Calculated properties

r²SCAN gives MnIr₂Al₄ (R-3m) a total magnetic moment per atom of 0.48 μB per atom.
HSE06 predicts that YTiF₆(001) surface (Fm-3m) (slab thickness = 4.1 Å) has a total magnetic moment per atom of 0.12 μB per atom.
r²SCAN gives a film with its surfaces parallel to the (100) planes of Mn₃Ga₂Al₂ (around 8 Å in thickness, indices relative to the ordered structure's axes, outermost Al exchanged for In) a total magnetic moment per atom of 1.37 μB per atom.
PBEsol predicts that RuNi8 (I4/mmm) has a total magnetic moment per atom of 0.63 μB per atom.